Simulation summary

At the PBE level, a sheet of HfSnS2Se2 (Pm) (2 layers) (remark: doubtful) shows an E_vac − EF of 6.02 eV.

According to r²SCAN, a (100) slab of RhCo (~8 Å thick ({0001} of the parent hexagonal lattice), outermost Co replaced by Al) (remark: doubtful) has an E_vac − EF of 4.87 eV.

At the PBE level, Pt3Se4Te2(010) surface (C2/m, No. 12) (3.9 Å thick film) shows an E_vac − EF of 5.19 eV.

According to PBE, the (110) surface of W3Mo2 (C2/m) (12.6 Å film) has an E_vac − EF of 4.19 eV.